First-principles data

When MgBeZn₂Te₄ (No. 160) (ε_biax = -0.8% in the (101̄0) plane) is calculated with r2SCAN+D4, the average volume per atom is 27.7 Å^3/atom.